Simulation summary

| Crystal | Space group | Case | Functional | Remark | Result |
|---|---|---|---|---|---|
| 4H-SiC with a nitrided SiO₂ dielectric on its polar faces | - | C atom (bonded to 4 Si at 1.82 to 2.01 Å; 1.8 Å from the defect's centre; 1.2 Å into the 4H-SiC from the interface at the Si face (0001) of 4H-SiC) at a Si dangling bond (backed by three C) (charge +1; 1.1 Å into the 4H-SiC from the interface at the Si face (0001) of 4H-SiC) in a stack | PBEsol ΔSCF on HSE06 geometries | atoms' shifts narrowly missed their lab check; one small model of the interface | C 1s chemical shift relative to the same atom in the absence of the defect 0.92 eV; C 1s binding-energy shift excluding final-state screening, vs. the same atom with no defect 1.05 eV; ΔEB^final(C 1s), screening term only, vs. the same atom without the defect -0.13 eV |
| CuAu-I ordered InGaAs₂ | - | iridium substitutional on gallium, net spin 0 μB at charge +2 and 1 μB at charge +1 | r²SCAN + one-dimensional multiphonon theory with HSE06 coupling | one charge would lose its carrier to a band; from an extrapolated curve; other routes probably dominate; such values missed their lab check badly, and real capture can be far faster | direct MPE electron capture cross section at room temperature (initial charge +2) 5.5e-18 cm² |
| one Mg atom on free-standing graphene with a four-atom hole (one C and its three neighbours) whose 6 rim atoms each carry one H | - | - | rev-vdW-DF2 on r²SCAN+rVV10 geometries | not checked against measurements; assumes that the spin changes freely | through-sheet diffusion barrier from where the atom lands 0.91 eV |
| amorphous Si3N4 with 4.3 NH2 and 4.3 NH per nm² | - | reaction [C5H7O2]* + Mo(MeCp)(CO)2(NO) → [C5H7O2]Mo(MeCp)(CO)(NO)* + CO (Mo(MeCp)(CO)2(NO) = dicarbonyl(methylcyclopentadienyl)(nitrosyl)molybdenum) at a full inhibitor layer of acetylacetone (enol) (bound by Hacac + NH2* → C5H7O2* + NH3; 3.4 per nm²), less one molecule per cell,, 1.16 nm² cell | r²SCAN+rVV10 | an unconfirmed saddle; one patch of a glass that a learned potential made; the slab has a lower form | transition-state Bader charge of the reacting O atom -1.20 e; transition-state Bader charge of the reacting Mo atom 1.71 e; transition-state Bader charge of the reacting C atom 0.98 e |
| wurtzite GaN with 25% Be and 25% Hf on the cation sublattice | - | stress-free, one quasi-random Ga24Be12Hf12N48 cell | DFT-r2SCAN | not checked against measurements | longitudinal acoustic velocity along c (open circuit) 6.23 km/s |
| amorphous phase of In-Ga-Zn-O with 1:1:2 cation stoichiometry | - | In atom (bonded to 6 O; 3.83 Å from the defect) at an O vacancy (charge +2; the missing O was bonded to 3 In and 1 Zn; nearest metals In at 2.1 Å, In at 2.2 Å, Zn at 2.4 Å, In at 2.8 Å and Zn at 3.5 Å) | HSE06 on r²SCAN geometries | such values missed their lab check, which had only other elements; a learned potential made the glass; includes a lasting rearrangement of the glass | indium-115 quadrupolar coupling C_Q 181 MHz |
| two-atom system of uncharged He and Ba in free space | - | lowest electronic state found, spin-unrestricted | scalar-relativistic r²SCAN | - | ⟨S²⟩ value at R = 0.8 Å 2.01; ⟨S²⟩ value at R = 0.9 Å 2.01; ⟨S²⟩ value at R = 1 Å 2.01; ⟨S²⟩ value at R = 1.1 Å 2.00; ⟨S²⟩ value at R = 1.2 Å 0.00; ⟨S²⟩ value at R = 1.3 Å 0.00 |
| amorphous In₂O₃ | - | O atom (bonded to 3 In; 2.97 Å from the defect) at an O vacancy (charge +2; the missing O was bonded to 4 In; nearest metals In at 2.2 Å, In at 2.4 Å, In at 2.4 Å, In at 2.7 Å and In at 4.0 Å) | DFT-r2SCAN | not checked against measurements; a learned potential made the glass; without the cell's charged background, about 0.2 eV higher per unit of positive charge; with the core hole its sign may differ | O 1s BE shift (initial state only) vs. mean O BE of the defect-free film 0.04 eV; O 1s binding energy shift in the initial-state approximation, relative to the same atom without the defect 0.22 eV |
| Cl-adsorbed Mo(110) (θ = 4.8 Cl/nm², initially adsorbate-free surface) | - | removal of one surface atom as MoCl4(g), 0.84 nm² cell | r²SCAN+rVV10 | not checked against measurements; an upper bound | minimum removal energy over the sites sampled, any ligands coming from the surface 10.03 eV |
| SiCl₂CH₃* → CH₃* + SiCl₂* on Si-terminated TaSi₂(10-12) | - | - | r²SCAN+rVV10//rev-vdW-DF2 | not checked against measurements | reaction energy with each species adsorbed separately -0.01 eV |
| tetragonal copper dialuminide | I4/mcm, tetragonal | zinc substitutional on copper, rich limits set by the pure elements or spontaneous vacancies, ignoring other compounds | optB86b-vdW on r²SCAN geometries | not checked against measurements | heat of solution of bulk zinc at the Cu-rich limit 0.54 eV; heat of solution of bulk zinc at the Al-rich limit 0.06 eV |
| reaction Mo((CH3)3CN)2(N(CH3)2)(NH)* → Mo((CH3)3CN)2(NH)* + N(CH3)2* on Mo/N-terminated β-Mo2N(001) | - | - | harmonic transition-state theory on r²SCAN+rVV10//rev-vdW-DF2 | the same calculation in rev-vdW-DF2 missed its lab check on barriers; the program warned about an electronic state | base-10 logarithm of the forward reaction rate constant in s⁻¹ at 200 °C 4.5; base-10 logarithm of the forward reaction rate constant in s⁻¹ at 300 °C 6.0; base-10 logarithm of the forward reaction rate constant in s⁻¹ at 400 °C 7.1; log10 of the reverse reaction rate per site in s⁻¹ at unit coverages and 300 °C 8.0 |
| low-cristobalite SiO₂(101) with 4.9 single silanol groups per square nanometre | - | reaction O-AlMe(OiPr)* + O → O-Al(OiPr)(CH2)* + OH (hydrogen abstraction by a radical; following O-H* + AlMe2(OiPr) → O-AlMe(OiPr)* + CH4; the grafted Al is bonded to one O and one OH of the surface), 1.63 nm² cell | r²SCAN+rVV10 | not checked against measurements; a lower path may exist | ΔE‡ (from the adsorbed state) 0.05 eV; apparent activation energy (TS relative to the separated reactants) -0.08 eV; reverse barrier from the adsorbed products 0.41 eV; overall kinetic barrier for reaction and desorption (largest cumulative climb between any state and a later one) 0.23 eV |
| hafnon (hafnium(IV) silicate) | - | lanthanum substitutional on silicon, in the growth that favours it most, with chemical potentials relative to the elements of -8.22 eV for La and -7.1 eV for Si | r²SCAN with HSE06 band edges | not converged with the cell's size; an unsure finite-size correction; not checked against measurements | defect formation energy of the +3 charge state for EF at the valence band edge 3.70 eV |
| the reaction HCl* → Cl* + H* on Ir(111) precovered with 5.8 CO per nm² | - | 1.03 nm² cell | harmonic transition-state theory on r²SCAN+rVV10//rev-vdW-DF2 | the same calculation in rev-vdW-DF2 missed its lab check on clean surfaces' barriers | base-10 logarithm of the forward reaction rate constant in s⁻¹ at 200 °C 11.6; base-10 logarithm of the forward reaction rate constant in s⁻¹ at 300 °C 11.5; base-10 logarithm of the forward reaction rate constant in s⁻¹ at 400 °C 11.5; log10 of the reverse reaction rate per site in s⁻¹ at unit coverages and 300 °C 3.4 |
| amorphous indium zinc oxide with an atomic In:Zn ratio of 1:2 | - | Zn atom (bonded to 4 O; to 5 O without the defect; 2.33 Å from the defect) at interstitial H (charge -1; as H on metal; nearest metals Zn at 1.6 Å, Zn at 1.8 Å, Zn at 2.3 Å, Zn at 3.1 Å and In at 3.3 Å) | LAK on r²SCAN geometries | such values missed their lab check; a learned potential made the glass; usually not the lowest form at this charge; includes a lasting rearrangement of the glass | nuclear quadrupole coupling constant C_Q of ⁶⁷Zn 18.2 MHz |
| low-density amorphous InGaZnO₄ (5.24 g/cm³) | - | O atom (bonded to 2 In, 1 Ga and 1 Zn; 2.74 Å from the defect) at an O vacancy (charge +2; the missing O was bonded to 1 In, 1 Ga and 1 Zn; nearest metals In at 2.2 Å, Zn at 2.7 Å, Ga at 2.8 Å, Zn at 3.0 Å and Zn at 3.2 Å) | DFT-r2SCAN | such values missed their lab check; a learned potential made the glass | ¹⁷O QCC (C_Q) 3.40 MHz; EFG asymmetry parameter η 0.42 |
| gaseous RuF(NH2)⁺ | - | cation of: amidofluororuthenium | ωB97M-V//ωB97X-D3(BJ) | - | spin multiplicity of the ground state 4 |
| cluster of 5 Sb atoms on a 1L h-BN sheet | - | unreacted with the surface | r²SCAN+rVV10 | this method missed its lab check | energy of the heaped or upright form less the flat-lying form -2.13 eV |
| the gas-phase ion-pair formation e⁻ + Si(nPr)(OMe) → Si(OMe)⁺ + nPr⁻ + e⁻ | - | - | r²SCAN-D4//ωB97X-D3(BJ) | not checked against measurements | thermochemical threshold Eth(0 K) 9.30 eV |
| aqueous [BF3(OH)]⁻ | - | tetrahedral, singlet | B3LYP-D4/C-PCM with 12 explicit outer waters | - | ⟨d(B–F)⟩ 1.431 angstrom; average boron–hydroxide bond distance 1.424 angstrom; no. of H-bonds donated to outer H₂O 1; hydrogen-bond number NHB (donor: outer waters, acceptor: solute) 6 |
| borophosphosilicate glass with three B and two P to 14 Si (modelled as Si28B6P4O75) | - | reaction B-O + H2O → B-OH + H-O of one molecule with one B-O bond, at one 1.37 Å bond picked as typical, with the attacked B bonded to 3 O, and the leaving O to 1 B and 1 Si at an angle of 138° to the bond | r²SCAN+rVV10 | the glass is a bond-switching model | calculated zone-centre energy gap of the cell prior to the molecule's arrival 5.71 eV; calculated zone-center band gap of the supercell with the intact molecule next to the reaction site 5.70 eV; calculated Γ-point band gap of the cell at the transition state 5.73 eV; calculated Eg(Γ) of the product cell 5.82 eV |
| wurtzite Al0.67Sc0.33N with Be on 12.5% of the cation sites and compensating vacancies on 4.17% of the N sites | - | stress-free, one quasi-random Al26Sc16Be6N46 cell, uniform polarization reversal through the layered hexagonal structure | DFT-r2SCAN | the same calculation in r2SCAN+rVV10 missed its lab check; real films switch at far lower fields | intrinsic coercive field for forward switching, from the steepest slope of the energy path 14.5 MV/cm; backward-switching intrinsic Ec, from the steepest gradient of the energy–polarization path 14.1 MV/cm |
| an adatom of Se on free-standing monolayer 2H-WS2 | - | - | dielectric-dependent range-separated hybrid r²SCAN | a charge is only barely stable | stable charge state at midgap Fermi level 0.00 e; most positive stable charge state 1 e; most negative thermodynamically stable charge -1 e |